Calculated properties

BEEF-vdW gives La<sub>2</sub>Cu<sub>2</sub>AsP (C2/m, No. 12) (remark: doubtful: it includes the strain energy of another functional's geometry) an energy of mixing from LaCuP and LaCuAs in the P63/mmc structure of 2.012 meV/atom.